r2SCAN meta-GGA predicts that In2Ag8Mg (C2/m, no. 12) has a bare Drude plasma energy of 7.18 eV, a lowest principal unscreened plasma frequency of 6.72 eV, a first (lowest) plasmon energy of 8.16 eV, a plasmonic FOM (−Re ε/Im ε) at 633 nm of 1.3, a percentage of solar radiation absorbed by an opaque slab of 18 % and a daylight transmission at 10 nm thickness of 29 %.
r2SCAN meta-GGA gives Ba3B2N4 (Immm) a b-axis hole effective mass of 0.74 mₑ, a hole effective mass along the c axis of 1.5 mₑ and a m_h* (∥ a) of 1.5 mₑ.
r2SCAN+rVV10 gives Na2CdSnS4 (I-4) a bulk modulus of 19.0 GPa.
r2SCAN+rVV10 predicts that Fe2Cs4S5 (P-1, no. 2) has a d_NN(Fe–S) of 2.22 Å and a d_NN(Cs–S) of 3.31 Å.
r2SCAN shifted to the HSE06 gap predicts that Cu3CrP4O16 (Pm, no. 6) has a theoretical optical absorption onset relative to E_g of 0.27 eV, an energy at which direct absorption first reaches 10 per micrometre of 1.82 eV, a direct optical absorption coefficient α at λ = 589 nm of 19 per μm and a theoretical maximum power conversion efficiency of a 0.5 μm thick solar cell from direct absorption of 24.1 %.
r2SCAN+SOC gives AgYBaS3 (Cmcm, no. 63) a VB spin splitting of 0.00 meV, a VB spin-splitting coefficient α of 0.00 eV Å, a CB spin splitting of 0.00 meV and a spin-splitting parameter α of the conduction band of 0.00 eV Å.
r2SCAN meta-GGA gives Co9NbTa2 (R-3m, no. 166) a D(E_F) with spin-orbit interaction of 0.74 per eV per atom and a cohesive energy with SOC of 5.32 eV atom⁻¹.
r2SCAN meta-GGA gives Nb2PtS5 (C2/m) a volume-normalised absorption cross-section of a small spherical particle in water over 400–700 nm of 8.6 μm²/μm³ and a volume-normalised absorption cross-section of a small spherical particle in water over 700–1350 nm of 5.7 μm²/μm³.